DFT results

Compound  Case  Method  Remark  Result
normal Si-Si bond close to the SiO2/Si0.25Ge0.75(001) interface, with the Si0.25Ge0.75 relaxed  0.4 Å into the Si0.25Ge0.75 from interface 1, at a site bonded to 1 Ge + 1 O + 2 Si, Fermi level at the VBM of Si0.25Ge0.75  DFT (r2SCAN)  one site in one model; not checked against measurements  ΔE_f for charge 0 relative to the neutral site as built 0.00 eV
a regular As-As bond near the interface of Al2O3 on As-terminated GaAs(001)  1.5 Å into the GaAs from interface 2, the lower As-terminated (001) face of GaAs against Al2O3, at a site bonded to 1 Al + 1 As + 2 Ga, Fermi level at the VBM of GaAs  HISS  one site in one model; a charge may be bound only by the small cell; not checked against measurements  ΔE_f for charge -1 relative to the neutral site as built 1.51 eV